Computed values

tetragonal SrHg2P2 (strontium mercury phosphide) in I4/mmm, no. 139 | the learned potential PET-MAD, at its own relaxed structure and not DFT's | volume in a learned potential, at its own relaxed structure: 23.68 Å³ per atom | formation energy in a learned potential, at its own relaxed structures: -0.249 eV per atom | energy above rivals in a learned potential, at its own relaxed structures: 331 meV per atom
ZrCo4Au in F-43m | DFT-r2SCAN | theoretical band gap: 0.00 eV
CaPtO3 in R-3 | r2SCAN+U | energy of formation: -1.81 eV/atom
AgPbVO4 in P-1 | DFT-r2SCAN | net moment: 0.00 μB/atom